MoAl$_5$ (space group P$\bar{6}$2m)
functional: MACE-MPA-0 (machine-learned potential)
ΔE$_f$: -0.16 eV/atom

NbNi$_2$ (space group Fd$\bar{3}$m)
functional: MACE-MPA-0 (machine-learned potential)
ΔE$_f$: -0.18 eV/atom

YSc$_4$InN$_6$ (space group P3m1)
functional: LDA
remark: doubtful: it includes the strain energy of another functional's geometry
ΔE$_f$: -1.92 eV/atom

Bi3GaP4 (space group Pm)
functional: r2SCAN
ΔE$_f$: 0.13 eV/atom